{"compound": "CrFeCo4Al2", "space_group": "R-3m", "method": "r²SCAN", "formation enthalpy [eV/atom]": -0.29}